First-principles data

the gas-phase reaction Ru(chd)(CO)2 + SiH3OH → RuH(OSiH3)(chd)(CO)2 (second reactant: a molecular model of a lone silanol, in its smallest model; surface modeled: silica; chd: 1,3-cyclohexadiene) was studied in PBE0-D3(BJ)//ωB97X-D3(BJ) (remark: not checked against measurements), where its activation enthalpy at 298 K relative to the separated reactants on the singlet surface equals 79.1 kJ/mol. Within RPBE on r2SCAN+rVV10 geometries, Zr adatom on free-standing monovacancy graphene (one C atom missing) (remark: the same calculation in r2SCAN+rVV10 missed its lab check) is found to have an E_sheet + E_free atom − E_sheet+atom at the most stable site of 7.86 eV, an energy at the penetration transition state, referenced to the free atom of -3.01 eV, an energy change from an adatom on the pristine sheet to the most stable site of -6.47 eV and a relative energy of the pass-through transition state (zero: adatom on pristine sheet) of -1.62 eV. The F_{O}-V_{Al} associate in α-aluminum(III) oxide (charge -1, spin 1/2, about C1 symmetry, nucleus: O with 3 Al at 1.76 to 1.84 Å, 3.13 Å from the atom with the most spin) was studied in HSE06 hybrid DFT, where its PAW-sphere p spin population of the atom equals 0.019 electrons. Within PBE0-D3(BJ)//ωB97X-D3(BJ), the gas-phase dissociative electron attachment e⁻ + Nb(NtBu)H2 → NbH2 + NtBu⁻ (remark: not checked against measurements) is found to have a 0 K thermochemical threshold energy of 5.29 eV. amorphous InGaZnO4 with one O atom replaced by N (parent site O, CN = 3: Ga (1.82 Å), In (2.10 Å), In (2.11 Å)) was studied in HISS (remark: a learned potential made the glass; not checked against measurements, and a related check on crystals missed; a single hole may be bound too weakly; one site in one model), where its effective Hubbard correlation energy U of the defect equals 1.40 eV. Within transition-state theory on r2SCAN+rVV10, the ligand transfer F* + SiHCl(CH3)2 → Cl* + SiHF(CH3)2, which hands Cl to a top Al atom (originally bonded to 5 F) on amorphous AlF3 (1.39 nm² cell) (remark: this method missed its lab check on barriers; a higher saddle may lie on the way; one site of one small amorphous model; the barrier may be largely the molecule's release from another site) is found to have a base-10 logarithm of the forward rate per unoccupied site in s⁻¹, from the gas at 1 Torr, 250 °C of -2.3, a base-10 logarithm of the forward rate per unoccupied site in s⁻¹, from the gas at 1 Torr, 350 °C of -1.9, a common logarithm of the elementary-step rate constant in s⁻¹ at 150 °C, referenced to the adsorbed state of -3.6, a common logarithm of the elementary-step rate constant in s⁻¹ at 250 °C, referenced to the adsorbed state of -0.6 and a common logarithm of the elementary-step rate constant in s⁻¹ at 350 °C, referenced to the adsorbed state of 1.5. a free-standing (110) film of 6 cation layers cut from tetragonal (P42/nmc) ZrO2 (indexed on a 3.6 × 3.6 × 5.2 Å cell, with 1 HF taken up on each face per 26 Å² cell) was studied in PBEsol on r2SCAN+rVV10 geometries (remark: not checked against measurements; it may have no barrier to the lower form; only metastable), where its specific surface energy (mean of both faces, relative to the crystal and free HF at 0 K) equals 0.50 J/m^2, its formation energy relative to monoclinic P21/c bulk and gas-phase HF at 0 K equals 216.4 meV per cation and its total-energy change on adsorption per HF added to the pristine slab (negative if stabilizing) equals -2.186 eV. Within ωB97M-V//ωB97X-D3(BJ), the reaction GaHFCl(g) + e⁻ → GaHCl⁺(g) + F(g) + 2e⁻ (remark: not checked against measurements) is found to have a 0 K thermochemical threshold energy of 12.91 eV. Within HSE06 hybrid DFT, an N dangling bond (backed by three Ga) near the interface of Si3N4 on the polar faces of GaN (1.0 Å into the GaN from interface 2, the N face, (000-1), of GaN against Si3N4) (remark: one site in one model; a metastable level; the defect moves or rebonds away from this site; a nearby site is lower; a lower state of another sort isn't counted; this method failed its lab check on Si and SiC) is found to have a (0/-1) charge transition level above the a-Si3N4 VBM of 0.56 eV and a conduction band minimum of amorphous Si3N4 minus the (0/-1) charge transition level of 3.89 eV. Within RPBE on rescaled PBEsol geometries, the [001] step on the (110) surface of tungsten silicide (C11b structure, unreconstructed, one layer high, from the vicinal (210) surface with terraces 6.8 Å wide) (remark: such dipoles came out smaller than the few measured ones) is found to have a step dipole moment per repeat unit (positive when it reduces the work function) of -0.537 D. Within TASK on r2SCAN+rVV10 geometries, a polar tetragonal (P4mm) BaTiO3(001) slab between the (001) faces of two short-circuited platinum electrodes (17 cation planes thick, ending in BaO, fcc Pt strained to fit the film, abrupt single-domain model) (remark: the same calculation in r2SCAN+rVV10 missed its lab check; includes any change in the interface's bonding) is found to have a change in the interfacial barrier E_C − E_F on ferroelectric switching (P away from minus toward the electrode) of -0.51 eV. the aqueous cleavage of the Si-Si bond of SiH-Si under the dimer of a nine-atom cage cut from Si(100) and capped with H (a cluster model of silicon) by HF (3 extra explicit H2O, [etchant] = 1 M, direct route, no adduct) was studied in B3LYP-D4/C-PCM (remark: this method missed its lab check; rough, as its top isn't a saddle), where its free energy rise between the two structures that determine the ωB97M-V barrier (25 °C) equals 133.1 kJ/mol. Within r2SCAN ΔSCF on r2SCAN+rVV10 geometries, a C atom (bonded to 3 H and C; one of 3 alike) of intact adsorbed NEt3 on hydroxyl-covered monoclinic HfO2(-111) with OH densities of 2.3 nm⁻² (terminal) and 2.3 nm⁻² (bridging) (θ = 0.76 nm⁻²) (remark: not checked against measurements) is found to have a core-level C 1s binding-energy shift (relative to C bonded to 3 H and C in gaseous NEt3) of -0.08 eV, an initial-state part of the C 1s shift (relative to C bonded to 3 H and C in gaseous NEt3) of 0.85 eV and a final-state (screening) part of the C 1s shift (relative to C bonded to 3 H and C in gaseous NEt3) of -0.93 eV. Within PBE0-D3(BJ) on r2SCAN+rVV10 geometries, the reaction Si-C + HBr → Si-Br + H-C of one molecule with one Si-C bond in a-SiCN:H (39 at.% H, Si36N22C28H54) (at one 1.89 Å bond picked for a low transition state, with the attacked Si bonded to 1 H, 2 N and 1 C, and the leaving C to 1 H and 3 Si at angles of 99°, 112° and 124° to the bond) (remark: the glass is a bond-switching model; the highest of 2 saddles) is found to have a calculated Γ-point band gap of the cell at the transition state of 5.66 eV. Within HSE06 on r2SCAN+rVV10 geometries, tetragonal (P42/nmc) HfO2 with Zr on 25% of the cation sites, with the dopants filling adjacent cation planes in turn, normal to the polar phase's a axis (stress-free, Hf24Zr8O64 cell) is found to have a calculated energy band gap (counting any defect levels) of 6.07 eV. Within RPBE//rev-vdW-DF2, CH2NC(CH3)NC adsorbed on Ni(111) (remark: the same calculation in rev-vdW-DF2 missed its lab check) is found to have a formation energy E_f with respect to gaseous CH4, NH3 and H2 of 6.75 eV. Within transition-state theory on optB88-vdW//r2SCAN+rVV10, (diisopropylamino)silane adsorbed on a full inhibitor layer of (dimethylamino)trimethylsilane (bound by SiMe3(NMe2) → SiC5H14N* + ½ H2; 2.0 per nm²), less one molecule per cell, on W (110), bare (1.48 nm² surface unit cell) (remark: not checked against measurements; with estimated vibrations) is found to have an Arrhenius activation energy for molecular desorption (250 °C) of 3.10 eV, a log10 of the rate constant for non-dissociative desorption in s⁻¹ at 150 °C of -18.2, a log10 of the rate constant for non-dissociative desorption in s⁻¹ at 250 °C of -11.1 and a log10 of the rate constant for non-dissociative desorption in s⁻¹ at 350 °C of -6.3. Sn at the [1-10] Σ11 (332) symmetric tilt grain boundary in bcc Mo (one segregated atom for every 0.93 nm² of boundary) was studied in r2SCAN meta-GGA (remark: not checked against measurements), where its E(solute at its most stable site on either fracture surface) − E(solute on a substitutional site in bulk Mo) equals -2.66 eV. solid Al(C5H6ClO2)3 (C5H6ClO2 has SMILES CC(=O)C(Cl)=C(C)[O-]) (2 formula units per primitive cell of the C2/c molecular crystal) was studied in r2SCAN+rVV10//rev-vdW-DF2 (remark: the same calculation in rev-vdW-DF2 missed its lab check on differences between like compounds), where its vibrationless sublimation energy Δ_subE at 0 K equals 156.4 kJ/mol and its heat of sublimation at 298 K (approximated as static energy − 2RT) equals 151.5 kJ/mol. Within r2SCAN meta-GGA, an O atom (bonded to 2 Ga and 1 Zn; 3.11 Å from the defect) at an O vacancy (charge 0; the missing O was bonded to 3 Ga; nearest metals Ga at 1.6 Å, Ga at 1.6 Å, Ga at 2.4 Å, Ga at 3.2 Å and Zn at 3.4 Å) in non-crystalline In–Ga–Zn oxide with [In]:[Ga]:[Zn] = 1:2:1 (remark: not checked against measurements; a learned potential made the glass; with the core hole its sign may differ) is found to have an O 1s XPS binding energy shift (initial-state approximation) referenced to the mean of all O sites in the defect-free film of 0.49 eV and a change in the atom's initial-state O 1s binding energy on introducing the defect of 0.34 eV. A surface Ru atom (bonded to H and 9 Ru; level with the adsorbate-free surface's top heavy atom) beside reacted EtI (split into C2H5 (on Ru) and I (on Ru)) on bare (0001)-oriented ruthenium surface (θ = 0.99 nm⁻²) was studied in r2SCAN on r2SCAN+rVV10 geometries (remark: other products may be lower), where its ground-state Bader charge of Ru equals 0.03 e and its atoms-in-molecules (AIM) charge on Ru with the core vacancy present and its charge counted equals -0.24 e. gaseous PI2 (name: phosphorus diiodide) was studied in binary-encounter-Bethe (BEB) theory on Hartree-Fock orbitals with an ωB97M-V threshold (remark: not checked against measurements), where its rate coefficient for ionization by electron impact (Maxwell–Boltzmann distribution, k_BT_e = 2 eV) equals 8.2e-16 m³/s, its rate coefficient for ionization by electron impact (Maxwell–Boltzmann distribution, k_BT_e = 3 eV) equals 5.6e-15 m³/s, its rate coefficient for ionization by electron impact (Maxwell–Boltzmann distribution, k_BT_e = 5 eV) equals 3e-14 m³/s and its rate coefficient for ionization by electron impact (Maxwell–Boltzmann distribution, k_BT_e = 10 eV) equals 1.3e-13 m³/s. Within r2SCAN on r2SCAN+rVV10 geometries, a C atom (in C5H13AlO; bonded to 3 H and C; one of 2 alike) of reacted AlMe2(OiPr) (turned into C5H13AlFO (with F from the slab, on Si)) on Si(100)-(2×1) with the dangling bond of every dimer atom saturated by one F (θ = 0.85 nm⁻²) (remark: other products may be lower) is found to have a ground-state Bader charge of C of 0.02 e, an atoms-in-molecules (AIM) charge on C with the core vacancy present and its charge counted of -1.13 e and an adsorbate's uptake of Bader electrons in response to core ionisation (overstates the charge transfer) of 0.11. the perovskite phase of SrTiO3 ((110) film clamped to the lattice of SrIrO3, space group Cc, pseudocubic axes a ≤ b) was studied in DFT-LDA (remark: not checked against measurements; omits the quantum motion that keeps real SrTiO3 non-polar), where its average polar displacement of Ti along a equals 0.021 Å, its mean Ti polar displacement along the b axis equals 0.020 Å and its mean Ti polar displacement along the c axis equals 0.054 Å.